Formula  Space group  Case  Theory  Remark  Result
ordered Ba0.5Sr0.5Al(110)  Cmcm  8.8 Å thick film  mBEEF  -  electronic DOS in a window of about ±0.2 eV centered on the Fermi energy 1.023 states/eV per atom
La3RhAl3Ge2(10-10)  P-62m  6.2 Å thick film  PBEsol  doubtful  electronic DOS in a window of about ±0.2 eV centered on the Fermi energy 0.759 states/eV per atom
Ca3La4(101)  I4/mmm  11.1 Å thick film  r²SCAN  -  electronic DOS in a window of about ±0.2 eV centered on the Fermi energy 1.342 states/eV per atom
Ru2Al3  I4/mmm  (110) surface, 6.5 Å film  LDA  -  electronic DOS in a window of about ±0.2 eV centered on the Fermi energy 0.577 states/eV per atom
TiTaMoAl(110)  P4mm  9.2 Å thick film  GAM  -  electronic DOS in a window of about ±0.2 eV centered on the Fermi energy 0.836 states/eV per atom
Zr2MoCu  P4/mmm  (110) surface, 7.1 Å film  PBEsol  -  electronic DOS in a window of about ±0.2 eV centered on the Fermi energy 1.090 states/eV per atom
BaPdP(100)  I41md  8.7 Å thick film  WC  -  electronic DOS in a window of about ±0.2 eV centered on the Fermi energy 0.719 states/eV per atom
BaMg3  P63/mmc  -  r²SCAN  -  electronic DOS in a window of about ±0.2 eV centered on the Fermi energy 0.945 states/eV per atom
ordered Mg0.8Zn0.2In  P-1  -  r²SCAN+D3(BJ)-ATM  doubtful  electronic DOS in a window of about ±0.2 eV centered on the Fermi energy 0.336 states/eV per atom
InTeS2(10-10)  R-3m  6.5 Å thick film  WC  doubtful  electronic DOS in a window of about ±0.2 eV centered on the Fermi energy 0.287 states/eV per atom
Mg3Ga2Al(010)  Ibam  14.2 Å thick film  r²SCAN+SOC  doubtful  electronic DOS in a window of about ±0.2 eV centered on the Fermi energy 0.291 states/eV per atom
Zr2Ti3Ge4  P21/c  (010) surface, 13.8 Å film  HSE06  -  electronic DOS in a window of about ±0.2 eV centered on the Fermi energy 0.492 states/eV per atom
Hf2Ti2Se5Te3  Pm  free-standing 2D crystal, number of layers: 1  rVV10  -  electronic DOS in a window of about ±0.2 eV centered on the Fermi energy 0.356 states/eV per atom
Hf3Te2  I4/mmm  free-standing 2D crystal, number of layers: 1  LDA  -  electronic DOS in a window of about ±0.2 eV centered on the Fermi energy 0.529 states/eV per atom
Fe7Co(11-20)  P-6m2  4.9 Å thick film  HSE06  doubtful  electronic DOS in a window of about ±0.2 eV centered on the Fermi energy 0.468 states/eV per atom
Sr2Cu  -  (110) surface slab, thickness ≈ 8 Å, Mg substituted for the outermost Cu  EV93  -  electronic DOS in a window of about ±0.2 eV centered on the Fermi energy 1.261 states/eV per atom
WCr  Imma  -  BLYP  -  electronic DOS in a window of about ±0.2 eV centered on the Fermi energy 0.629 states/eV per atom; average v_F 5.424 10⁵ m/s
Mg2Zn3Al2(010)  C2/m  10.2 Å thick film  HSE12  -  electronic DOS in a window of about ±0.2 eV centered on the Fermi energy 0.352 states/eV per atom
MgScZn3(001)  Cmcm  8.7 Å thick film  OFR2  -  electronic DOS in a window of about ±0.2 eV centered on the Fermi energy 0.757 states/eV per atom
YNb2B6  -  (10-10) film, about 14 Å thick ({11-20} on the underlying hexagonal axes), with Cr for the outermost Nb  r²SCAN  -  electronic DOS in a window of about ±0.2 eV centered on the Fermi energy 0.297 states/eV per atom; spin polarization around the Fermi energy -0.16 %; largest on-site spin moment 3.001 μ_B
LaTaSi3  -  (11-20) surface slab, roughly 9 angstroms thick, using the ordered phase's crystallographic axes, outermost silicon atoms replaced by tin  PBEsol  -  electronic DOS in a window of about ±0.2 eV centered on the Fermi energy 0.569 states/eV per atom
Cs2NaTiCl6  Fm-3m  (110) surface, 14.6 Å film  PBEsol  -  electronic DOS in a window of about ±0.2 eV centered on the Fermi energy 0.663 states/eV per atom; spin polarization around the Fermi energy 100 %; largest on-site spin moment 0.936 μ_B
Au4In2Sb  R-3m  (11-20) surface, 3.6 Å film  HSE12  -  electronic DOS in a window of about ±0.2 eV centered on the Fermi energy 0.405 states/eV per atom
Ti2Ge(101)  I4/mcm  15.6 Å thick film  HISS  -  electronic DOS in a window of about ±0.2 eV centered on the Fermi energy 0.352 states/eV per atom
ordered Hf2.5Zr0.5Co2(110)  P4/mmm  8.9 Å thick film  PBEsol  -  electronic DOS in a window of about ±0.2 eV centered on the Fermi energy 0.849 states/eV per atom; largest on-site spin moment 0.000 μ_B
InGaPSb  P3m1  -  r²SCAN  -  electronic DOS in a window of about ±0.2 eV centered on the Fermi energy 0.111 states/eV per atom
SrLaAuGe  F-43m  -  r²SCAN  -  electronic DOS in a window of about ±0.2 eV centered on the Fermi energy 0.097 states/eV per atom
NiAuSn2  Pmmn  -  SCAN+rVV10  -  electronic DOS in a window of about ±0.2 eV centered on the Fermi energy 0.408 states/eV per atom
Sc2SnO2  I4/mmm  (100) surface, 7.1 Å film  SG4  -  electronic DOS in a window of about ±0.2 eV centered on the Fermi energy 0.276 states/eV per atom
Cu2Al  -  (001) film, about 8 Å thick ({0001} on the underlying hexagonal axes), with Sn for the outermost Al  PBEsol  -  electronic DOS in a window of about ±0.2 eV centered on the Fermi energy 0.361 states/eV per atom
HfTa5Mo4(110)  P4/mmm  4.5 Å thick film  HSE06  doubtful  electronic DOS in a window of about ±0.2 eV centered on the Fermi energy 0.884 states/eV per atom
Nb6Mo5Mn(001)  Immm  6.7 Å thick film  r²SCAN  -  electronic DOS in a window of about ±0.2 eV centered on the Fermi energy 1.156 states/eV per atom